First-principles data

[r2SCAN] HfNbO8Ta2 (Imm2, orthorhombic), +1.6% biaxial strain in the (100) plane: distance from Nb to its farthest first-shell neighbor = 2.230 Å, lattice strain Δd/d_0 of the (100) planes = -0.907 %
[PBEsol] NbRu3Al2 (Cmmm), +2.4% uniaxial strain along [001]: distance from Nb to its farthest first-shell neighbor = 2.651 Å, mean strain normal to the load axis = -0.676 %